Computed values

With PBEsol, we obtain for Al2InB3N6 (Cm) a mean nearest-neighbour (NN) distance of aluminum for a coordination number of 4 of 1.864 Å and a mean nearest-neighbour (NN) distance of indium for a coordination number of 4 of 2.108 Å.
Calculations on Al3GaO6 (Cm) with PBE yield a mean nearest-neighbour (NN) distance of aluminum for a coordination number of 4 of 1.870 Å and a mean nearest-neighbour (NN) distance of gallium for a coordination number of 4 of 1.848 Å.
Calculations on orthorhombic Al₂GaP₃ (Cmc2₁, no. 36) with PBE yield a mean nearest-neighbour (NN) distance of aluminum for a coordination number of 4 of 2.382 Å.
With r2SCAN+D3(BJ), we obtain for monoclinic Al₂Ga₄Se₃S₃ (Cm, no. 8) a mean nearest-neighbour (NN) distance of aluminum for a coordination number of 4 of 2.366 Å.